Crystal & Symmetry & Theory & Result \\
\hline
Sc4MoN4 & P4/nmm & r2SCAN & formation energy from the elements -1.92 eV per atom \\
lithium niobium oxide Li$_7$Nb$_2$O$_8$ & P-1 & r2SCAN & mean atomic volume 9.8 Å³/atom \\